Calculated properties

Task: estimate the harmonic transition-state theory on RPBE//rev-vdW-DF2 result for CH3CH(CH3)OH* → CH3CH(CH2)OH* + H* on Mo(110) already carrying 10.7 × 10¹⁴ CO/cm² (slab cell with a surface area of 1.12 nm²) (remark: may be too fast, as any rise to the separated fragments isn't counted; the reactant is unbound in this method, so this means little).
Answer: log10 of the forward rate constant in s⁻¹ (200 °C) -20.6, log10 of the forward rate constant in s⁻¹ (300 °C) -15.3 and log10 of the forward rate constant in s⁻¹ (400 °C) -11.5